Simulation summary

formula  case  theory  remark  energy gained on binding F from an interstitial site 7.1 Å deep in the Ge (positive if bound), with EF at the Ge valence-band maximum [eV]  binding energy Eb vs. F_i located 7.1 Å into the Ge (EF at mid-gap of Ge, positive = bound) [eV]  binding energy Eb vs. F_i located 7.1 Å into the Ge (EF at the Ge CBM, positive = bound) [eV]
germanium dangling bond with three germanium neighbors after fluorine addition, close to the interface of HfO2 with Ge(001)  0.4 Å into the germanium from its upper (001) interface with HfO2 (interface 1)  r2SCAN meta-GGA  one site in one model; the site was built around H, so may be tight; a lower structure may be missing; not checked against measurements  2.29  2.02  1.76